Simulation summary

Formula & Space group & Method & Result \\
\hline
rhombohedral GaPd4MgSc2 & R-3m & DFT (r2SCAN) & bare plasma frequency ωpl 5.59 eV; rms band velocity at the Fermi level 6.27 ×10⁵ m/s; bulk resistivity × electron mean free path 10.2 ×10⁻¹⁶ Ω m²; minimum plasma energy ħω_p 5.56 eV; ωp,max 5.60 eV; ρλ along the most favorable axis 10.1 ×10⁻¹⁶ Ω m² \\
monoclinic HgRb4Br7 & C2/m & r2SCAN+rVV10 & bare plasma frequency ωpl 1.77 eV; rms band velocity at the Fermi level 9.86 ×10⁵ m/s; bulk resistivity × electron mean free path 153 ×10⁻¹⁶ Ω m²; minimum plasma energy ħω_p 0.01 eV; ωp,max 3.07 eV; ρλ along the most favorable axis 51.0 ×10⁻¹⁶ Ω m² \\
cubic SnIrRuSc & F-43m & DFT (r2SCAN) & bare plasma frequency ωpl 1.55 eV; rms band velocity at the Fermi level 3.79 ×10⁵ m/s; bulk resistivity × electron mean free path 95.4 ×10⁻¹⁶ Ω m² \\
tetragonal Pt6VNb & P4/mmm & DFT (r2SCAN) & bare plasma frequency ωpl 2.74 eV; rms band velocity at the Fermi level 3.02 ×10⁵ m/s; bulk resistivity × electron mean free path 24.8 ×10⁻¹⁶ Ω m²; minimum plasma energy ħω_p 2.69 eV; ωp,max 2.76 eV; ρλ along the most favorable axis 23.9 ×10⁻¹⁶ Ω m² \\